DFT results

Formula; Case; Functional; Remark; Result
the reaction Ru(EtCp)2* → Ru(cyclo[C(CHCH3)CHCHCHCH])(EtCp)* + H* on Ru(0001) precovered with 7.5 NH per nm²; 1.59 nm² cell; harmonic transition-state theory on rev-vdW-DF2; "this method missed its lab check on clean surfaces' barriers; any barrier to entering the layer is left out; may be too fast, as any rise to the separated fragments isn't counted"; base-10 logarithm of the reaction probability per incident gas molecule at 300 °C, if not blocked by the layer -5.2
the reaction SiH3F* → SiH3* + F* on Ir(211); -; harmonic transition-state theory on RPBE//rev-vdW-DF2; "the path may rise further; it probably has a faster way to split; only an estimate, as no saddle converged; a reactant or product has no intact minimum; further bonds break past the saddle"; log10 of the probability of reaction per surface impingement from the gas at 300 °C -7.6
surface reaction MoBr4_ads → MoBr3_ads + Br_ads on Mo(110) with 8.0 × 10¹⁴ cm⁻² of preadsorbed N; 1.12 nm² cell; harmonic transition-state theory on rev-vdW-DF2; "this method missed its lab check on clean surfaces' barriers; the saddle has no imaginary mode on a rigid slab; the layer rearranges into a higher form than its reference, and a lower one may exist"; base-10 logarithm of the reaction probability per incident gas molecule at 300 °C, if not blocked by the layer 0.0
reaction Cu(acac)2* → Cu(acac)* + acac* on Al-terminated θ-CuAl2(001) precovered with 1.1 acac per nm²; 1.83 nm² cell, acac: acetylacetonate; harmonic transition-state theory on optB88-vdW//rev-vdW-DF2; "the same calculation in rev-vdW-DF2 missed its lab check on clean surfaces' barriers; the barrier may be far too high, as the path may not begin at the reactant's lowest pose; the surface itself rearranges; may be too fast, as any rise to the separated fragments isn't counted"; base-10 logarithm of the reaction probability per incident gas molecule at 300 °C, if not blocked by the layer 0.0
reaction Ni(CO)4* → Ni(CO)3* + CO* on Al/Ni-terminated NiAl(110) precovered with 4.3 C2H5 per nm²; 0.94 nm² cell; harmonic transition-state theory on RPBE//rev-vdW-DF2; "the layer rearranges into a higher form than its reference, and a lower one may exist; may be too fast, as any rise to the separated fragments isn't counted"; base-10 logarithm of the reaction probability per incident gas molecule at 300 °C, if not blocked by the layer -32.1
the reaction CH3CHCH2* → CH2CHCH2* + H* on Rh(111) precovered with 4.0 CH3C per nm²; 1.01 nm² cell; harmonic transition-state theory on rev-vdW-DF2; "this method missed its lab check on clean surfaces' barriers; any barrier to entering the layer is left out"; base-10 logarithm of the reaction probability per incident gas molecule at 300 °C, if not blocked by the layer 0.0
Si3H8(ads) → SiH3SiH2SiH2(ads) + H(ads) on Si-terminated CoSi2(111); -; harmonic transition-state theory on optB88-vdW//rev-vdW-DF2; "the same calculation in rev-vdW-DF2 missed its lab check on barriers; the saddle is mainly another motion than the bond's breaking"; log10 of the probability of reaction per surface impingement from the gas at 300 °C -1.8
the reaction SiI2* → SiI* + I* on Si-terminated tetragonal MoSi2(112); -; harmonic transition-state theory on rev-vdW-DF2; this method missed its lab check on barriers; log10 of the probability of reaction per surface impingement from the gas at 300 °C 0.0
the reaction AlH2(Me-amd)* → AlH2* + Me-amd* on Al/Ir-terminated IrAl(110); Me-amd: N,N'-dimethylacetamidinate; harmonic transition-state theory on rev-vdW-DF2; "this method missed its lab check on barriers; the barrier may be far too high, as the path may not begin at the reactant's lowest pose; DFT didn't follow the whole path"; log10 of the probability of reaction per surface impingement from the gas at 300 °C 0.0
bond scission step C2H4* → CH2CH* + H* on the Al/Sc-terminated (111) facet of Al3Sc at an initial coverage of 13.8 N* per nm²; 1.16 nm² cell; harmonic transition-state theory on RPBE//rev-vdW-DF2; "the layer has a lower arrangement that the search missed; the barrier may be too high, as the path starts above the reactants' lowest state; the surface itself rearranges; counts from the reactant's rearranged layer; the top may be too high, as its layer is in a higher form than the reactant's; the layer is metastable"; base-10 logarithm of the reaction probability per incident gas molecule at 300 °C, if not blocked by the layer -17.8
reaction TiCl4* → TiCl3* + Cl* on Si-terminated C54-TiSi2(111) precovered with 5.9 Cl per nm²; 1.36 nm² cell; harmonic transition-state theory on optB88-vdW//rev-vdW-DF2; "the same calculation in rev-vdW-DF2 missed its lab check on clean surfaces' barriers; the surface itself rearranges; may be too fast, as any rise to the separated fragments isn't counted"; base-10 logarithm of the reaction probability per incident gas molecule at 300 °C, if not blocked by the layer -3.6
the reaction WO2* → WO* + O* on Si-terminated tetragonal WSi2(112); -; harmonic transition-state theory on rev-vdW-DF2; this method missed its lab check on barriers; log10 of the probability of reaction per surface impingement from the gas at 300 °C 0.0
Si3H8(a) → SiH3SiHSiH3(a) + H(a) on the (110) face of CsCl-prototype RuSi terminated by both Ru and Si; -; harmonic transition-state theory on r2SCAN+rVV10//rev-vdW-DF2; "the same calculation in rev-vdW-DF2 missed its lab check on barriers; the surface itself rearranges; it probably has a faster way to split"; log10 of the probability of reaction per surface impingement from the gas at 300 °C 0.0